* Fe4Pt5 (I4/mmm, no. 139): DFT (r2SCAN) formation energy -0.25 eV/atom
* Ni2MoO6 (P-1, no. 2): r²SCAN+U computed band gap 0.00 eV
* Ba2MgC6O6N6 (R-3, no. 148), (01-15)-oriented surface: DFT (r2SCAN) surface energy 0.45 J/m2
* AuGeNbO5 (Pca2_1, no. 29): DFT (r2SCAN) volume 11.5 Å³/atom
* Ta4SnAs5 (Cm): r²SCAN+rVV10 density 11.04 g/cm³, energy above competing phases 75 meV/atom, cohesive energy 5.70 eV/atom, states at Fermi level 0.22 per eV per atom
* zirconium tetrafluoride (P2_1/c, no. 14): hybrid DFT (HSE06) computed least direct gap 7.88 eV, computed band gap with spin-orbit coupling 7.83 eV
* Nd3Tb3CrBiTe (P-6, no. 174), (10-10)-oriented surface: DFT (r2SCAN) surface energy 0.81 J/m2
* MgCrF7 (Imma, no. 74): r²SCAN+U volume 13.7 Å³/atom
* Sn4Si (P-6m2, no. 187): DFT (r2SCAN) formation energy 0.12 eV/atom
* Ba2O (Ibam, no. 72): the learned potential PET-MAD, at its own relaxed structure and not DFT's volume in a learned potential, at its own relaxed structure 46.33 Å³ per atom, formation energy in a learned potential, at its own relaxed structures -1.880 eV per atom, energy above rivals in a learned potential, at its own relaxed structures -19 meV per atom
* BiRuF7 (P1, no. 1): r²SCAN+rVV10 volume 13.2 Å³/atom
* Ti2SnS6 (P-31m, no. 162): rev-vdW-DF2 magnetic moment 0.00 μB/atom
* BiCuO3 (R3c): r²SCAN+U magnetic moment 0.00 μB/atom
* TbSn3Bi5 (P3m1, no. 156): r²SCAN+rVV10 density 8.33 g/cm³, energy above competing phases 79 meV/atom, states at Fermi level 0.15 per eV per atom
* LiLuO2 (Pnma): DD-RSH-CAM with spin-orbit coupling computed band gap 7.73 eV
* LuZrCo2 (Fm-3m): DFT (r2SCAN) largest atomic moment 1.33 μB, magnetisation 0.22 T, size of the spin polarisation at Fermi level 42 %, lead of parallel spins over the best other order 74 meV per magnetic atom
* Rh2FeAl (P4/mmm): DFT (r2SCAN) magnetic moment 1.12 μB/atom
* CaY2Te4 (Fd-3m): r²SCAN+rVV10 bulk modulus 41 GPa
* NaBaMnRuO6 (F-43m, no. 216): DFT (r2SCAN) density 5.95 g/cm³, energy above competing phases 126 meV/atom, cohesive energy 4.86 eV/atom
* γ-antimony trioxide: DFT (r2SCAN) shear modulus 18 GPa, Young's modulus 38 GPa
* PtWCl6 (P-1): r²SCAN+rVV10 computed least direct gap 0.65 eV
* Ba2Ag2WTe5 (P-1, no. 2): DFT (r2SCAN) density 6.48 g/cm³, energy above competing phases 72 meV/atom, cohesive energy 3.77 eV/atom, states at Fermi level 0.09 per eV per atom
* FeHfZrS5 (P2_1/m, no. 11): r²SCAN+rVV10 density 4.53 g/cm³, energy above competing phases 22 meV/atom, cohesive energy 5.58 eV/atom
* MnFeTe2 (Pmma, no. 51), (111)-oriented surface: r²SCAN+rVV10 (remark: perhaps lowered by a distortion) surface energy 0.38 J/m2